First-principles data

formula & case & method & remark & shortest F(adsorbate)-Ti(surface) bond length [Å] \\
\hline
SF$_{6}$ on clean C54-TiSi$_{2}$(001) & coverage 0.64 per nm², reacted: split into SF3 (on Si) and 3 × F (on Ti), 3 S-F bonds opened & optB88-vdW & the thin slab distorts; the surface is metastable, as it has a lower form & 1.80 \\
ClF$_{3}$ on O-terminated TiN(111), with 1 ML O in the next-layer N sites and 1/3 of the O atoms capped by H & coverage 1.08 per nm², reacted: split into Cl (on Ti), 2 × F (on Ti) and HF (with H from the surface, unbound), 3 Cl-F bonds opened & vdW-DF2 & an idealized termination & 1.81 \\